compound; symmetry; system; method; remark; result
monoclinic HfO2; P21/c; Fe on Hf's site, charge -1, spin 5/2, about C1 symmetry, nucleus: O with 1 Fe at 1.97 Å and 2 Hf at 2.05 to 2.11 Å, 1.97 Å from the atom with the most spin; r²SCAN on HSE06 geometries; in a test radical the isotropic part was over 25% off the all-electron value; "Fermi contact hyperfine coupling a_iso of ¹⁷O -15.5 MHz; anisotropic ¹⁷O hyperfine coupling constant b (A∥ = a + 2b) -2.48 MHz"
the reaction BH3* → BH2* + H* on Mo(110) precovered with 8.0 O per nm²; -; 1.12 nm² cell; optB88-vdW//rev-vdW-DF2; the same calculation in rev-vdW-DF2 missed its lab check on clean surfaces' barriers; "reverse activation energy relative to the separately adsorbed products 0.45 eV; transition-state destabilisation relative to the clean surface, both energies referenced to the gas (positive = less stable) 0.82 eV"